First-principles data

With WC, we obtain for tetragonal Cu2 Ga1 In1 S4 in I-4 (remark: doubtful: it includes the strain energy of another functional's geometry) an alloy formation enthalpy from the I-42d parent compounds CuGaS₂ and CuInS₂ of 3.667 meV per atom.